First-principles data

crystal & case & method & remark & result \\
\hline
gaseous Y(EtCp) & name: (ethylcyclopentadienyl)yttrium & binary-encounter-Bethe (BEB) theory on Hartree-Fock orbitals with an ωB97M-V threshold & not checked against measurements; Hartree-Fock's electronic state may differ from DFT's; a ground state's spin is unsure & total ionization cross section at an incident electron energy of 50 eV 21.4 Å²; total ionization cross section at an incident electron energy of 70 eV 21.7 Å²; total ionization cross section at an incident electron energy of 100 eV 20.5 Å²; total ionization cross section at an incident electron energy of 200 eV 15.7 Å²; total ionization cross section at an incident electron energy of 500 eV 9.06 Å²; total ionization cross section at an incident electron energy of 1000 eV 5.45 Å² \\
bare Ru(0001) & reaction Ru(chd)(CO)3 → Ru(chd)(CO)2* + CO* (Ru(chd)(CO)3 = tricarbonyl(1,3-cyclohexadiene)ruthenium) at a full inhibitor layer of pyridine (bound by pyridine → pyridine*; 2.5 per nm²), less one molecule per cell,, 1.57 nm² cell, gas at 10 Pa & transition-state theory on r²SCAN+rVV10 & not checked against measurements; from a constrained structure, not a true saddle; other bonds change too; with estimated vibrations & Arrhenius activation energy for reaction from the adsorbed state (250 °C) 0.02 eV; log10 of the pre-exponential factor for the reaction from the adsorbed state in s⁻¹ at 250 °C 13.1; base-10 logarithm of the unimolecular rate constant from the adsorbed state in s⁻¹ at 250 °C 12.9; lg(k$_{rev}$/s⁻¹), T = 250 °C 7.1; log10 of the reaction probability per impingement at T = 250 °C 0.0 \\
polar o-phase (Pca21) ZrO$_{2}$ (100) film with 6 layers of metal ions and vacuum on both sides & polar axis c, 1×2 cell, bare, doped with 1 Si for Zr per 51 Å² cell, dopants in the middle layers & r²SCAN+rVV10 & not checked against measurements; includes the doped film's leaving its phase; the k-mesh can miss a band edge & IE (higher-E$_{vac}$ face) 7.63 eV; ionisation potential referenced to the lower of the two faces' vacuum levels 7.59 eV; electron affinity (EA) at the higher-vacuum-level face 3.69 eV; E$_{EA}$ on the low-vacuum-level side of the slab 3.66 eV; theoretical band gap (counting any surface states) 3.9 eV \\
reaction Ti(N(CH3)2)4(g) + 3 Al(CH3)3(g) → Al3Ti(s) + 4 CH3NCH2(g) + 5/2 C2H6(g) + 4 CH4(g) & - & ωB97M(2) with measured sublimation enthalpies and rev-vdW-DF2's formation energy of the solid & the same calculation in ωB97M-V missed its lab check & reaction enthalpy ΔH at T = 298 K 0.72 eV \\
amorphous In-Ga-Zn oxide (In:Ga:Zn = 1:1:2) & O atom (bonded to 4 Zn; 3.31 Å from the defect) at an O vacancy (charge 0; the missing O was bonded to 1 Ga and 2 Zn; nearest metals Ga at 1.5 Å, Zn at 1.6 Å, Zn at 1.7 Å, Zn at 3.2 Å and Ga at 3.3 Å) & r²SCAN & not checked against measurements; a learned potential made the glass; with the core hole its sign may differ & O 1s XPS binding energy shift (initial-state approximation) referenced to the mean of all O sites in the defect-free film 0.08 eV; ΔE$_{B}$(O 1s, initial state) with respect to the same site in the defect-free cell -0.07 eV \\
polar o-phase (Pca21) HfO$_{2}$ (011) film with 8 layers of metal ions and vacuum on both sides & polar axis ∥ c, 3 O removed and 3 NH put in instead at each surface of a 37 Å² cell & LDA on r²SCAN+rVV10 geometries & not checked against measurements; sensitive to the arrangement of H & difference in vacuum energy level, positively poled face minus negatively poled face -1.19 eV \\
gaseous InMe2(OH2) & name: aquadimethylindium & ωB97X-D3(BJ) & - & centre-to-ligand In–C distance 2.197 Å; indium–oxygen distance 2.628 Å; carbon–indium–carbon angle 118 degrees; smallest C–In–O bond angle 86 degrees; widest angle at indium between In–C and In–O bonds 87 degrees \\
β-Ga$_{2}$O$_{3}$ (010) surface without adsorbates & C atom (in C5HF6O2; bonded to O and 2 C) of reacted hexafluoroacetylacetone (enol) (split into C5HF6O2 (on Ga and O) and H (on O)), surface coverage 0.73 nm⁻² & r²SCAN ΔSCF on r²SCAN+rVV10 geometries & not checked against measurements; the surface is metastable, as it has a lower form; other products may be lower; less sure, as electrons probably drifted into a level that the hole pulls down & C 1s binding energy shift relative to C bonded to O and 2 C in gas-phase Hhfac (heavy-atom neighbors at 1.31, 1.36 and 1.52 Å) -0.89 eV; final-state (screening) part of the C 1s shift (relative to C bonded to O and 2 C in gaseous Hhfac, 1.31, 1.36 and 1.52 Å from its heavy neighbours) -1.16 eV \\
reaction CpH* → (Cp)* + H* on Ni/Si-terminated NiSi(010) (axes b < a < c) & - & harmonic transition-state theory on optB88-vdW//rev-vdW-DF2 & the same calculation in rev-vdW-DF2 missed its lab check on barriers & log10 of the forward rate constant in s⁻¹ at 200 °C 4.9; log10 of the forward rate constant in s⁻¹ at 300 °C 6.4; log10 of the forward rate constant in s⁻¹ at 400 °C 7.5; log10 k$_{b}$ (s⁻¹ per site, unit coverages) at 300 °C 6.0; log10 of the reactive sticking coefficient at 300 °C 0.0 \\
amorphous Si$_{3}$N$_{4}$ with 4.3×10¹⁴ cm⁻² NH$_{2}$ and 4.3×10¹⁴ cm⁻² NH & dicarbonyl(cyclopentadienyl)(ethyl)ruthenium adsorbed, 1.16 nm² of surface per supercell & optB88-vdW//r²SCAN+rVV10 & not checked against measurements; one patch of a glass that a learned potential made; the slab has a lower form & adsorption energy of the intact molecule, negative when bound -0.93 eV \\
the transition state of the gas-phase ligand exchange NbI5 + SiH2Cl2 → NbClI4 + SiH2ClI & singlet path & ωB97X-D3(BJ) & - & r(Si–I) for the bond being formed 2.72 Å; Mayer bond order of the forming Si-I bond 0.64 \\
the gas-phase dissociative ionization e⁻ + GeMeCl2 → GeMeCl⁺ + Cl + 2 e⁻ & - & r²SCAN-D4//ωB97X-D3(BJ) & not checked against measurements & E$_{th}$ (thermochemical, 0 K) 11.46 eV \\
adsorbate-free Mo(110) & surface Mo atom (bonded to 10 Mo, and to Ru of the adsorbate; 0.1 Å above the adsorbate-free surface's top heavy atom; one of 4 alike) beside the adsorbed product of the step RuCp2 → Ru(C5H5)* + C5H5*, surface coverage 0.89 nm⁻² & r²SCAN+rVV10 & the product may have lower forms & shortest Mo–Mo bond length 2.71 Å; Mo-Mo bond length (max) 3.23 Å; distance from surface Mo to the bonded Ru atom of the adsorbate 2.42 Å \\
gaseous SnMe3F & name: fluorotrimethyltin & ωB97M-V//ωB97X-D3(BJ) & not checked against measurements; the ion is at best metastable & negative-ion vertical detachment energy 1.52 eV \\
gas-phase dissociative ionization e⁻ + CoCp(CO)(NH3) → CoCp(NH3) + CO⁺ + 2 e⁻ & - & B2GP-PLYP-D3(BJ)//ωB97X-D3(BJ) & not checked against measurements; the double hybrid and the other functionals disagree; a ground state's spin is unsure; spin-contaminated & E$_{th}$ (thermochemical, 0 K) 14.57 eV \\
low-density amorphous InGaZnO$_{4}$ (4.75 g/cm³) & In atom (bonded to 5 O at 2.05 to 2.41 Å), melt-quench model no. 6, without defects & r²SCAN with semicore states & such values missed their lab check, which had only other elements; a learned potential made the glass; the sign means little, as η is near 1 & nuclear quadrupole interaction constant C_Q(¹¹⁵In) -283 MHz \\